{"compound": "tetragonal Cs2K2Mg4SbAs3", "space_group": "I4mm, No. 107", "method": "DFT-r2SCAN", "effective mass of electrons [mₑ]": 0.19}
{"compound": "Rb2TeCl6", "space_group": "I4/m", "method": "DFT-PBEsol", "effective mass of electrons [mₑ]": 0.62}